DFT results

* alpha-quartz SiO$_{2}$, defect pair of C on the Si site and a Si monovacancy, charge -3, spin 1/2, about C1 symmetry, nucleus: O with 1 Si at 1.60 Å, with the most spin: PBEsol on HSE06 geometries (remark: HSE06, which gave the structure, may spread the hole too far) Fermi contact hyperfine coupling a$_{iso}$ of ¹⁷O -62.5 MHz, ¹⁷O dipolar hyperfine coupling T (A∥ = a$_{iso}$ + 2T) -80.2 MHz, quadrupolar coupling constant χ of oxygen-17 -8.25 MHz, integrated spin magnetization in the atom's Voronoi volume 0.537 electrons
* HfO$_{2}$ in Pca2$_{1}$, C on the O site, charge +3, spin 1/2, on the O site with 4 Hf at a mean 2.18 Å, about C1 symmetry, nucleus: O with 4 Hf at 2.11 to 2.33 Å, 2.71 Å from the atom with the most spin: HSE06 hybrid DFT (remark: the electron may be partly the host's own) Fermi contact hyperfine coupling a$_{iso}$ of ¹⁷O -19.7 MHz, ¹⁷O dipolar hyperfine coupling T (A∥ = a$_{iso}$ + 2T) -5.65 MHz, quadrupolar coupling constant χ of oxygen-17 -0.78 MHz, quadrupolar asymmetry parameter η$_{Q}$ 0.84, integrated spin magnetization in the atom's Voronoi volume 0.038 electrons, s-projected spin magnetization within the atom's PAW sphere 0.002 electrons